First-principles data

Within r2SCAN+D3(BJ), neutral Se_S (site 3 of 3) in WMoS3Se in P3m1 (24 atoms per supercell, pure elements as reference) is found to have a formation energy of 0.53 eV.

Within SevenNet-0 (machine-learned potential), neutral V_W in WMo2C3 in P-6m2 (24 atoms per supercell, pure elements as reference) is found to have a formation energy of 3.54 eV.

Within DFT-PBE, neutral V_O in CaPt3O4 in Pm-3n (32 atoms per supercell, pure elements as reference) is found to have a formation energy of 2.65 eV.

Within DFT-PBEsol, neutral Ga_P (next to 2 Ga and 2 In) in In2GaP3 in I-4m2 (biaxial ε∥ = -1%, (001) plane in the ordered lattice's basis, cell size 30 atoms, μi at pure-element values) is found to have a formation energy of 2.18 eV.

Within DFT-PBE, neutral V_Ba in Ba2TiNbO6 in P4/mmm (30 atoms per supercell, pure elements as reference) is found to have a formation energy of 3.52 eV.

Within DFT-PBE, neutral Ti_Cu in γ-TiCu in P4/nmm (32-atom supercell, Ti-rich conditions) is found to have a formation energy of 1.03 eV.

Within DFT-PBE, a neutral P-on-Sb antisite in B2PSb in P3m1 (36-atom cell, from the pure elements) is found to have a formation energy of -1.88 eV.

Neutral H_i in Al3BN4 in P-42m (+2.4% biaxial (001) strain, 32-atom supercell, elemental reference states) was studied in DFT-PBEsol, where its formation energy equals 1.19 eV.

Neutral V_Ga in Sc3GaN4 in P4/mmm (32 atoms per supercell, pure elements as reference) was studied in PET-MAD-S 1.6 (machine-learned potential), where its formation energy equals 4.20 eV.

Neutral N_i in fcc Pd (27 atoms per supercell, pure elements as reference) was studied in MACE-MPA-0 (machine-learned potential), where its formation energy equals 1.40 eV.

Within PET-OMat-S (machine-learned potential), neutral V_N in TiNbCN in R3m (28 atoms per supercell, pure elements as reference) is found to have a formation energy of 1.62 eV.

A neutral Si vacancy in SnSiO4 in P-421m (24-atom cell, from the pure elements) was studied in SCAN (remark: doubtful: it includes the strain energy of another functional's geometry), where its formation energy equals 14.37 eV.

Within DFT-PBEsol, neutral V_In (site 1 of 2) in ScIn2GaN4 in P3m1 (32 atoms per supercell, pure elements as reference) is found to have a formation energy of 6.49 eV.

Within DFT (r2SCAN), neutral Si_i in FeB-type ZrSi (32-atom supercell, Zr-rich conditions) (remark: doubtful: it includes the strain energy of another functional's geometry) is found to have a formation energy of 6.19 eV.

Neutral V_In in InGaAl2O6 in R3 (40 atoms per supercell, pure elements as reference) was studied in DFT (r2SCAN) (remark: doubtful: it includes the strain energy of another functional's geometry), where its formation energy equals 8.57 eV.

Within PET-MAD-S 1.6 (machine-learned potential), neutral Sn_Nb in cubic Nb3Sn (32-atom supercell, Sn-rich conditions) is found to have a formation energy of 0.58 eV.